First-principles data

Task: estimate the DFT-r2SCAN result for AlAgSTe (space group Cc).
Answer: E_f -0.6 eV/atom

Task: estimate the PET-OMAD-S (machine-learned potential) result for Y5Sc3As7P (space group R3m).
Answer: E_f -1.5 eV/atom

Q: What does DFT-r2SCAN give for Ni8Hf (space group I4/mmm) (remark: doubtful: it includes the strain energy of another functional's geometry)?
A: The E_f is -0.2 eV/atom.

Q: What does DFT-PBEsol give for ZnPd2V (space group P4/mmm)?
A: The E_f is -0.4 eV/atom.